DFT results

formula & system & method & remark & result \\
\hline
a free-standing (010) film of 6 cation layers cut from monoclinic (P21/c) HfO2 & with 2 NH3 taken up on each face per 26 Å² cell & one-shot HSE06 on r2SCAN+rVV10 orbitals and geometries & not checked against measurements; sensitive to the arrangement of H; the k-mesh can miss a band edge & EA (bulk band edge, mean of both faces) -0.30 eV \\
a free-standing (111) film of 10 cation layers cut from monoclinic (P21/c) Hf0.5Zr0.5O2 & Hf and Zr in alternate planes, bare & r2SCAN+rVV10 & not checked against measurements; the k-mesh can miss a band edge & χ (from bulk CBM, face with higher E$_{vac}$) 3.07 eV; bulk-based EA of the surface with the lower E$_{vac}$ 3.02 eV \\